First-principles data

Task: estimate the BEEF-vdW result for AgYTeS (No. 35).
Answer: formation energy -1.15 eV per atom

Q: What does DFT (r2SCAN) give for a neutral carbon antisite on the nitrogen site (C$_{N}$) (site 3 of 5) in Ti$_{2}$Hf$_{4}$CN$_{5}$ (No. 1) (pure-element reservoirs, 24-atom supercell)?
A: The formation energy is 1.27 eV.

Q: What does DFT-PBEsol give for the (100) Fe$_{3}$N$_{2}$ surface (No. 62) (8.5-Å-thick slab) (remark: doubtful)?
A: The work function is 4.35 eV.

Q: What does PET-OMat-S (machine-learned potential) give for Al2BPAs2 (P3m1)?
A: The volume is 19.5 Å³ per atom.

Q: What does CAM-B3LYP give for monoclinic gallium(III) selenide?
A: The computed widest gap near the Fermi level is 4.601 eV and the computed gap between filled and empty levels is 4.601 eV.
Experiment gives it a band gap of 1.98 eV (β, 300 K, indirect, optical absorption).

Task: estimate the DFT (r2SCAN) result for the (110) surface of AgBO2 (I-42d) (8.2 Å film).
Answer: electron affinity 3.94 eV

Task: estimate the hybrid DFT (HSE06) result for Sr$_{4}$Te$_{3}$Se$_{5}$ (No. 1).
Answer: computed band gap 1.05 eV

Q: What does DFT-PBEsol give for In substituting for Ge (site 1 of 6) in SnGe15 (P-42m) (6.67% In)?
A: The density of states within about 0.4 eV of the Fermi level is 0.162 states/eV per atom.

Task: estimate the DFT (r2SCAN) result for the (11$\bar{2}$0) AlNbZrC surface (No. 187) (7.9-Å-thick slab).
Answer: density of states within about 0.2 eV of the Fermi level 0.519 states/eV per atom

Task: estimate the r²SCAN+D3(BJ) result for a neutral interstitial hydrogen atom (H$_{i}$) in Ag$_{4}$Mg$_{2}$Ba (No. 139) (calculated in a cell of 28 atoms).
Answer: density of states within about 0.4 eV of the Fermi level 0.350 states/eV per atom

Q: What does DFT (r2SCAN) give for Be2Zn5Hg3Te10 (Pm)?
A: The formation energy is -0.39 eV per atom.

Task: estimate the TM result for a neutral vacancy on the palladium sublattice (V$_{Pd}$) in BiAuPdPt (No. 216) (pure-element reservoirs, 32-atom supercell) (remark: doubtful: it includes the strain energy of another functional's geometry).
Answer: formation energy 0.53 eV

Q: What does DFT (r2SCAN) give for a neutral iron antisite on the nickel site (Fe$_{Ni}$) (next to 4 Ni, 4 Pd and 4 Pt) in Ni$_{4}$Pd$_{2}$PtFe (No. 47) (calculated in a cell of 32 atoms)?
A: The density of states within about 0.4 eV of the Fermi level is 0.870 states/eV per atom, the spin polarisation near the Fermi level is -63.00 %, the net spin moment of the cell is 31.51 μB and the largest spin moment on one atom is 3.300 μB.

Q: What does DFT-PBEsol give for the (100) surface of SrRhNiSb2 (P4/nmm) (8.9 Å film)?
A: The density of states within about 0.2 eV of the Fermi level is 0.614 states/eV per atom.

Task: estimate the hybrid DFT (HSE06) result for substitutional lead on the tin site (Pb$_{Sn}$) in SnGe$_{2}$Si$_{2}$ (No. 2) (1/6 substitution).
Answer: computed widest gap near the Fermi level 0.656 eV and computed gap between filled and empty levels 0.656 eV

Q: What does rVV10 give for a 2D sheet of W$_{3}$S$_{4}$Te$_{2}$ (No. 8) (1-layer slab)?
A: The cleavage energy is 0.49 J/m².